Calculated properties

We ran HSE06 ΔSCF on r2SCAN geometries on an O atom (neighbours Ga at 1.90 Å (which has 4 O), In at 2.20 Å (7 O), In at 2.21 Å (6 O), In at 2.57 Å (6 O); 3.27 Å from the defect) at an O vacancy (charge 0; the missing O was bonded to 2 Ga and 1 Zn; nearest metals Ga at 1.4 Å, Zn at 1.4 Å, Ga at 2.1 Å, Zn at 3.5 Å and Zn at 3.6 Å) in amorphous InGaZnO4 (cooled at 3 K/ps) (remark: not checked against measurements; a learned potential made the glass) and found that its O 1s BE shift vs. mean O BE of the defect-free film is -0.55 eV.